First-principles data

Task: estimate the MACE-MPA-0+D3(BJ) (machine-learned potential) result for the magnesium aluminum sulfide Mg<sub>2</sub>Al<sub>2</sub>S<sub>5</sub> (space group C2/m).
Answer: volume 19.6 Å³ per atom

Task: estimate the vdW-DF-C09 result for a (110)-oriented intermetallic Ti<sub>2</sub>CrCo surface (space group Fm-3m) (6.3 Å thick film).
Answer: work function 4.12 eV

Task: estimate the r2SCAN result for intermetallic InGa<sub>5</sub>Bi<sub>6</sub> (space group C2/m).
Answer: energy of formation 0.21 eV per atom

Task: estimate the PET-OMat-S (machine-learned potential) result for intermetallic IrCu<sub>3</sub> (space group P4/nmm).
Answer: shear modulus (Hill average) 73.32 GPa, Young's modulus (Hill average) 192.6 GPa, elastic constant C11 288.4 GPa, elastic constant C12 112.9 GPa, elastic constant C13 147.6 GPa and elastic constant C33 182.4 GPa

Q: What does SevenNet-0 (machine-learned potential) give for Ag<sub>4</sub>TeO<sub>5</sub> (space group I4/m)?
A: The energy of formation is -0.46 eV per atom.

Q: What does HSE06 give for a (100) slab of niobium selenide NbSe<sub>4</sub> (space group P4/mcc) (11.8 Å thick film) (remark: doubtful: it includes the strain energy of another functional's geometry)?
A: The surface energy is 0.14 J/m².

Q: What does r2SCAN give for Cu incorporated on the Pt sublattice (site 2 of 4) in intermetallic Zr<sub>2</sub>Pt<sub>9</sub>Sn (space group P4/mmm) (sublattice concentration 1/18)?
A: The substitution energy is 1.12 eV.

Task: estimate the PBEsol result for a neutral Gd vacancy in strontium gadolinium oxide SrGd<sub>2</sub>O<sub>4</sub> (space group Fd-3m) (28-atom supercell, referenced to the pure elements).
Answer: defect formation energy 11.97 eV

Q: What does LDA give for Al<sub>2</sub>GaB<sub>3</sub>N<sub>6</sub> (space group P31m)?
A: The mean electron mass is 0.69 electron masses.

Q: What does PBEsol give for the indium gallium aluminum nitride In<sub>2</sub>Ga<sub>2</sub>Al<sub>3</sub>N<sub>7</sub> (space group Cm)?
A: The mean electron mass is 0.18 electron masses.

Q: What does HSE06 give for Na substituting for In in InVO4 (space group Cmcm) (1 in 6)?
A: The lattice constant a is 5.657 Å, the lattice constant b is 8.721 Å, the lattice constant c is 6.761 Å, the mean distance from the doped site to its 6 nearest neighbours is 2.405 Å and the change in volume per atom is 1.970 %.

Q: What does HSE06 give for SrCO3 (space group Imm2)?
A: The calculated widest gap near the Fermi level is 6.303 eV and the calculated gap between filled and empty levels is 6.303 eV.

Q: What does PET-MAD-S 1.6 (machine-learned potential) give for the (101) surface of Ta3WRu2 (space group P4/mmm) (12.0 Å film)?
A: The surface energy is 3.20 J/m².

Task: estimate the HSE06 result for the (11-20) surface of Sc4Pd2NiZn (space group R-3m) (11.5 Å film).
Answer: density of states within about 0.2 eV of the Fermi level 0.598 states/eV per atom

Task: estimate the r2SCAN result for intermetallic ScCu<sub>8</sub>Sn<sub>3</sub> (space group P3m1).
Answer: density of states within about 0.4 eV of the Fermi level 0.348 states/eV per atom

Q: What does OFR2 give for In incorporated on the Al sublattice (site 3 of 3) in scandium gallium aluminum nitride Sc<sub>2</sub>GaAl<sub>3</sub>N<sub>6</sub> (space group P4mm) (sublattice concentration 1/12) (remark: doubtful: it includes the strain energy of another functional's geometry)?
A: The substitution energy is 3.07 eV.

Q: What does PET-OMat-S (machine-learned potential) give for a (110)-oriented intermetallic CoPt<sub>2</sub> surface (space group I4<sub>1</sub>/amd) (4.0 Å thick film)?
A: The surface energy is 2.07 J/m².

Q: What does BEEF-vdW give for a (100)-oriented intermetallic TiV<sub>3</sub> surface (space group P4/nmm) (8.9 Å thick film)?
A: The density of states within about 0.2 eV of the Fermi level is 1.336 states/eV per atom.

Task: estimate the TASK result for SnZnSSe (space group P3m1).
Answer: mean electron mass 0.62 electron masses

Task: estimate the PET-OMat-S (machine-learned potential) result for neutral H at an interstitial site in K<sub>2</sub>Sb<sub>2</sub>SeTe<sub>3</sub> (space group P1) (32-atom supercell, referenced to the pure elements).
Answer: defect formation energy 0.74 eV

Task: estimate the r2SCAN result for a (110) slab of ruthenium boride RuB (space group I4<sub>1</sub>md) (7.0 Å thick film).
Answer: surface energy 2.83 J/m²

Task: estimate the mBJ result for Mg<sub>2</sub>NF (space group Fd-3m).
Answer: onset of strong absorption (10 per μm) 5.820 eV, reflectance at 589 nm 6.808 %, refractive index at 589 nm 1.706, extinction coefficient at 589 nm 0.000, refractive index at 193 nm 1.980 and extinction coefficient at 193 nm 0.244

Task: estimate the r2SCAN result for Mn incorporated on the Ge sublattice in Cu<sub>2</sub>GeSe<sub>3</sub> (space group Cm) (sublattice concentration 1/5).
Answer: density of states within about 0.4 eV of the Fermi level 0.274 states/eV per atom, spin polarisation near the Fermi level 22.30 %, net spin moment of the cell 3.734 μB and largest spin moment on one atom 4.027 μB

Q: What does r2SCAN give for the hafnium tantalum vanadium carbide Hf<sub>2</sub>Ta<sub>3</sub>V<sub>2</sub>C<sub>7</sub> (space group R3m)?
A: The energy of formation is -0.79 eV per atom.